First-principles data

crystal	symmetry	method	volume per atom [Å^3/atom]
SrCaGe2O6	Pmn21	r²SCANh	10.6
Co3Ni	I4/mmm	r2SCAN	10.7